Calculated properties

At the r2SCAN level, Li2Np3PuS6 (lithium neptunium plutonium sulfide) [C2/m, monoclinic] shows a modulus of the Np atomic spin moment with SO coupling of 3.56 Bohr magnetons, a modulus of the Pu atomic spin moment with SO coupling of 4.79 Bohr magnetons and a net spin magnetisation including spin-orbit coupling of 17.88 μB per formula unit.